orthorhombic Ir4NbMg3 [#65] by PBEsol -> volume 15.0 Å³ per atom
monoclinic W2TaS6 [#8], +1.6% uniaxial strain along [010] by r2SCAN+D3(BJ) -> volume 18.5 Å³ per atom
Fe3Ni [P4/mmm] by MS0 -> volume 11.4 Å³ per atom
orthorhombic NiFeCaSi2 [#22] by SevenNet-0 (machine-learned potential) -> volume 15.3 Å³ per atom